Computed values

Formula; Space group; Method; Magnetic moment per atom [μB per atom]
Cr2IrSe5; P-1, No. 2; r²SCAN+rVV10; 0.68